At the transition-state theory on optB88-vdW//r2SCAN+rVV10 level, the reaction HfCp2Cl2 → Hf(C5H5)2Cl* + Cl* (HfCp2Cl2 = dichlorobis(cyclopentadienyl)hafnium) at a full inhibitor layer of acetic acid (bound by AcOH → C2H3O2* + ½ H2; 6.7 per nm²), less one molecule per cell, on bare Cu(111) surface (surface cell area 1.48 nm², p = 10 Pa) (remark: not checked against measurements; a product has no bond to the surface, and might desorb; the inhibitors move aside, over an unknown barrier; the product can fall back, so it assumes a further step that takes 1 s; with estimated vibrations) shows a log10 of the net rate per site in s⁻¹, ignoring competing reactions (150 °C) of -21.8, a log10 of the net rate per site in s⁻¹, ignoring competing reactions (250 °C) of -20.2 and a log10 of the net rate per site in s⁻¹, ignoring competing reactions (350 °C) of -19.0.

According to optB88-vdW//rev-vdW-DF2, H transfer from adsorbed acac to the Co(0001) surface to form adsorbed CH3C(O)CHC(CH2)O (acac: acetylacetonate) (remark: the same calculation in rev-vdW-DF2 missed its lab check) has an activation barrier from the adsorbed reactant of 0.94 eV.

At the HSE06+D3(BJ)//r2SCAN+rVV10 level, Pt_4 on 2D hexagonal BN (monolayer) (unreacted with the surface) (remark: the same calculation in r2SCAN+rVV10 missed its lab check; a much lower form may have been missed; the flat form may be barely stable, or a saddle) shows an energy of the heaped or upright form less the flat-lying form of -2.23 eV.

According to PBEsol Born charges, the cell's unreacted O-H bonds (1, held in place) around the step O-H* + O-HfCl3* → (O)2HfCl2* + HCl (earlier: HfCl4 binds at O-H and loses Cl as HCl) on a-SiO2 (4.1 OH/nm²) (simulation cell of 1.5 nm²) (remark: not checked against measurements; one small patch, and a learned potential made the glass; the product may have lower forms; rough, from few k-points) has a summed infrared intensity of their stretches (after the step, field normal to the surface) of 0.0 km/mol.

At the RPBE ΔSCF on r2SCAN+rVV10 geometries level, a Si atom (bonded to 2 H and 2 C) of gaseous dimethylsilane (SiH2Me2) (single molecule in vacuum) shows a core-level Si 2p3/2 binding energy (from the vacuum level, calibrated to one measured line) of 106.24 eV and a core-level Si 2p3/2 binding-energy shift (relative to Si bonded to 4 H in gaseous SiH4) of -0.86 eV.

At the r2SCAN+rVV10 level, a freestanding (101)-oriented tetragonal ZrO2 (P42/nmc) thin film with a thickness of 5 cation layers (planes indexed using lattice constants 3.6, 3.6, 5.2 Å, after adsorption of 6 H2O on each face of the 45 Å² cell) (remark: not checked against measurements) shows an energy relative to the bulk monoclinic (P21/c) phase and free H2O at 0 K of -184.7 meV per cation and an energy of the crystal that it was cut from relative to the bulk monoclinic (P21/c) phase of 60.9 meV per cation.

According to optB88-vdW//r2SCAN+rVV10, the reaction [C2H4S2]H* + MoCl5 → [C2H4S2]MoCl4* + HCl at a full inhibitor layer of 1,2-ethanedithiol (bound by ethanedithiol + NH2* → C2H5S2* + NH3; 3.4 per nm²), less one molecule per cell, on amorphous Si3N4 with 4.3 NH2 and 4.3 NH per nm² (1.16 nm² cell) (remark: not checked against measurements; its edge-sharing tetrahedra may be unusually reactive; one patch of a glass that a learned potential made; the reference layer relaxed to a lower form; the slab has a lower form) has a transition-state energy (relative to the separated reactants) of -0.73 eV, an activation barrier (from the adsorbed state) of 0.69 eV, a reaction energy (from the separated reactants to the adsorbed products) of -1.23 eV and a reaction energy (from the separated reactants to the separated products) of -0.93 eV.

At the HSE06 on r2SCAN+rVV10 geometries level, polar orthorhombic (Pca21) Hf0.5Zr0.5O2 with Sc on 6.25% of the cation sites and compensating vacancies on 1.56% of the O sites ((111) film at +2% biaxial strain, one quasi-random Hf15Zr15Sc2O63 cell, uniform polarization reversal with the polar and spacer layers swapping roles) (remark: not checked against measurements) shows a switching barrier of 31.8 meV per formula unit.